{"formula": "ZrSc3Fe2Pd2", "sg": "I4mm", "xc": "vdW-DF-cx", "remark": "doubtful: it includes the strain energy of another functional's geometry", "ΔE_mix vs. P4/mmm Zr2FePd and P4/mmm Sc2FePd [meV atom⁻¹]": -18.52}